DFT results

hexagonal ReSSe (space group P6_3mc) by DFT-r2SCAN (remark: doubtful: it includes the strain energy of another functional's geometry) → E_f -0.20 eV atom⁻¹